{"compound": "SnAl2Pt9", "space_group": "P4/mmm, no. 123", "method": "r²SCAN", "interband imaginary permittivity ε″ at 0.5 eV": 24, "interband imaginary permittivity ε″ at 0.75 eV": 18, "interband imaginary permittivity ε″ at 1 eV": 25, "interband imaginary permittivity ε″ at 1.25 eV": 31, "interband imaginary permittivity ε″ at 1.5 eV": 36, "interband imaginary permittivity ε″ at 2 eV": 43}
{"compound": "InAgMg6", "space_group": "P-6m2, no. 187", "method": "r²SCAN", "interband imaginary permittivity ε″ at 0.5 eV": 102, "interband imaginary permittivity ε″ at 0.75 eV": 113, "interband imaginary permittivity ε″ at 1 eV": 74, "interband imaginary permittivity ε″ at 1.25 eV": 54, "interband imaginary permittivity ε″ at 1.5 eV": 37, "interband imaginary permittivity ε″ at 2 eV": 21}
{"compound": "Ru3V2Mg", "space_group": "P4/mmm, no. 123", "method": "r²SCAN", "interband imaginary permittivity ε″ at 3 eV": 27, "interband imaginary permittivity ε″ at 5 eV": 10}
{"compound": "AlHf3", "space_group": "P63/mmc, no. 194", "method": "r²SCAN", "interband imaginary permittivity ε″ at 3 eV": 19, "interband imaginary permittivity ε″ at 5 eV": 7.5}